Computed values

formula & symmetry & system & theory & remark & result \\
\hline
CdZn$_{3}$S$_{2}$Se$_{2}$ & R3m & neutral selenium-site vacancy ($\mathrm{V_{Se}}$) (next to 1 Cd and 3 Zn), 32 atoms/cell & r2SCAN+D4 & - & calculated max. energy gap near E$_{F}$ 1.486 eV; calculated energy separation between the highest filled and lowest empty states 1.486 eV \\
TiRh4Zn2Al & P4/mmm & Ta substituting for Ti, 1 in 4 & rMS-RPBEl & doubtful: it includes the strain energy of another functional's geometry & substitution energy 0.6 eV \\